Calculated properties

| Formula | Symmetry | Method | CBM effective mass [mₑ] |
|---|---|---|---|
| Ag3In2GaO6 | C2/m | r2SCAN | 0.32 |